Computed values

## Nb2Te (P4/nmm), (001) surface
r2SCAN+D4 results
surface energy γ: 0.20 J m⁻²

## tetragonal YPd2O4 (#88), (112) slab
r²SCAN results
surface energy γ: 1.68 J m⁻²

## hexagonal Zn4Ga2O7 (#194)
HSE06 results
computed bandgap: 2.78 eV

## orthorhombic Hf3ZnO (#63)
the bands' velocities (r2SCAN, with PBEsol's spin-orbit correction) results
ħω_p (r²SCAN): 3.73 eV